DFT results

At the r2SCAN level, FeCoAl3 (P3m1) shows a formation energy of -0.2 eV/atom.
At the r2SCAN level, TaMnSi$_{2}$ (tantalum manganese silicide) (#55) shows a volume of 13 Å³/atom.
At the diffusion Monte Carlo on cohesion (with LDA's fixed nodes) level, BaSi(PO$_{4}$)$_{2}$ (#12) shows a cohesive energy by diffusion Monte Carlo of 5.84 eV per atom.
According to r2SCAN, Zn$_{2}$InAsN$_{4}$ (#7) has a net magnetic moment of 0.0 μB/atom.
According to r2SCAN, AgAl$_{3}$O$_{5}$ (silver aluminum oxide) (#187) has a calculated band gap of 2.7 eV.
At the r2SCAN level, Mn2RhIr (P4/mmm) shows a net magnetic moment of 0.0 μB/atom.
At the r2SCAN level, GaMoO2 (C2/m) shows a density of 6.94 g/cm³, an energy above competing phases of 97 meV/atom, a cohesive energy of 5.15 eV/atom and a states at Fermi level of 0.15 per eV per atom.
At the r2SCAN+rVV10 level, Nb$_{2}$MoO$_{7}$ (niobium molybdenum oxide) (#12) shows a volume of 14 Å³/atom.
At the r2SCAN+DMFT at 600 K with a fixed double counting level, L12 CoNi$_{3}$ (#221) (double counting: fixed, bands: r2scan, kelvin: 600) shows a magnetic ions' share of the states at the poorer edge of the gap by DMFT, taken as 0 if there is no gap or a wide band sets it of 0.00 %.
According to r2SCAN, HfTi$_{2}$C$_{2}$ (hafnium titanium carbide) (#166) has a shear modulus of 50 GPa and a Young's modulus of 136 GPa.
At the r2SCAN level, BaMnIrO6 (P-31c) shows a net magnetic moment of 0.0 μB/atom.
At the r2SCAN level, Na$_{4}$WSe$_{4}$S (#33) shows a volume of 27 Å³/atom.